{"compound": "Cu2SiSeTe2", "space_group": "Cmc2_1", "method": "r2SCAN meta-GGA", "energy of formation [eV/atom]": -0.16}
{"compound": "Ca2MnSeO6", "space_group": "I4/m", "method": "r2SCAN meta-GGA", "remark": "not the ground state", "energy of formation [eV/atom]": -2.08}
{"compound": "AgZr2Sn", "space_group": "I4/mmm", "method": "DFT-LDA", "energy of formation [eV/atom]": -0.41}
{"compound": "Zr4PdAg", "space_group": "P4/mmm", "method": "PET-OMat-S (machine-learned potential)", "energy of formation [eV/atom]": -0.30}